Calculated properties

Compound  Symmetry  Theory  Result
Ga₂AlPAs₂  Cm, no. 8  DFT (LDA)  effective mass of electrons 0.09 mₑ
MgCd₃S₂Se₂  R3̄m, no. 166  HISS  volume 20.8 Å3/atom